DFT results

tetragonal Co2 Ir1 Pt1 in No. 129, (100) surface, thickness t = 7.4 Å by DFT (PBEsol) => nearest-neighbor distance averaged over all atoms 2.461 Å, film thickness (nucleus to nucleus) 5.691 Å, smallest interatomic separation 2.337 Å